Simulation summary

At the rev-vdW-DF2 on r²SCAN+rVV10 geometries level, the reaction Hf-O + HF → Hf-F + H-O of one molecule with one Hf-O bond in a-Hf2Si2O5N2 (at one 1.89 Å bond picked as typical, with the attacked Hf bonded to 3 O and 2 N, and the leaving O to 1 Si and 1 Hf at an angle of 157° to the bond) (remark: the same calculation in r2SCAN+rVV10 missed its lab check on reaction energies; a learned potential made the glass; the search is unsure in glasses with a metal; the attacked bond doesn't fully break) shows a ΔrE relative to the infinitely separated molecule and glass, negative if exoergic of -0.16 eV.